First-principles data

At the r2SCAN meta-GGA level, Li₄P₂S₆ (No. 164) shows a gap slope with pressure of -5.9 meV/GPa, a calculated gap slope with log volume of 0.21 eV, a calculated least direct gap slope with log volume of -0.06 eV and a hydrostatic bulk modulus of 36.6 GPa.
At the r2SCAN meta-GGA level, MoO₁₂Sc₆ (No. 148) shows a gap slope with pressure of 2.5 meV/GPa, a calculated gap slope with log volume of -0.45 eV and a hydrostatic bulk modulus of 179 GPa.
According to r2SCAN+rVV10, HoIS (No. 59) (remark: 4f levels left out) has a gap slope with pressure of -169 meV/GPa, a calculated gap slope with log volume of 2.62 eV, a calculated least direct gap slope with log volume of 2.62 eV and a hydrostatic bulk modulus of 15.5 GPa.
At the r2SCAN meta-GGA level, Ga₂S₅Sn₂ (No. 33) shows a gap slope with pressure of -109 meV/GPa, a calculated gap slope with log volume of 2.95 eV, a calculated least direct gap slope with log volume of 3.46 eV and a hydrostatic bulk modulus of 27.1 GPa.
At the r2SCAN meta-GGA level, tetragonal O₃SnSr (No. 140) shows a gap slope with pressure of 73.4 meV/GPa, a calculated gap slope with log volume of -11.9 eV, a calculated least direct gap slope with log volume of -12.2 eV and a hydrostatic bulk modulus of 162 GPa.
According to r2SCAN meta-GGA, GeMgO₁₂S₃ (No. 161) has a gap slope with pressure of 183 meV/GPa, a calculated gap slope with log volume of -12.3 eV, a calculated least direct gap slope with log volume of -12.3 eV and a hydrostatic bulk modulus of 67.4 GPa.
According to r2SCAN meta-GGA, H₆NaRhSr (No. 216) has a gap slope with pressure of 11.0 meV/GPa, a calculated gap slope with log volume of -0.44 eV, a calculated least direct gap slope with log volume of -0.48 eV and a hydrostatic bulk modulus of 39.8 GPa.
According to r2SCAN+rVV10, BaSn₃Te₄ (No. 65) has a gap slope with pressure of -72.1 meV/GPa, a calculated gap slope with log volume of 3.00 eV, a calculated least direct gap slope with log volume of 2.43 eV and a hydrostatic bulk modulus of 41.7 GPa.